crystal; space group; method; E_form [eV/atom]
Y₂FeGa₆; Fm3̄m; r²SCAN; -0.54